Task: estimate the DFT-PBEsol result for Mg14HgZnO16 (space group P4/mmm) (temperature: 300, grain: 20).
Answer: mean lattice thermal conductivity with one isotope of each element at 300 K by the Boltzmann equation in PBEsol 7.55 W/(m K), share of the heat-carrying phonons' scattering that is by four-phonon collisions at 300 K by the Boltzmann equation in PBEsol 7.2 % and free path beyond which half of the heat is carried at 300 K by the Boltzmann equation in PBEsol 22.5 nm